Computed values

Calculations on an H atom (of a hydroxyl; nearest O at 0.985 and 1.76 Å; its O has Ga at 1.86 Å (which has 4 O), Zn at 2.04 Å (4 O), Zn at 2.48 Å (5 O)) at interstitial H (charge +1; as a hydroxyl; nearest metals Zn at 2.3 Å, Ga at 2.5 Å, Zn at 2.6 Å, Ga at 2.7 Å and Zn at 3.4 Å) in amorphous InGaZnO4 (a-InGaZnO4) with LAK on r²SCAN geometries (remark: such values missed their lab check, which had only other elements; a learned potential made the glass) yield a ²H NMR quadrupolar coupling parameter C_Q of 0.227 MHz and an EFG tensor asymmetry of 0.07.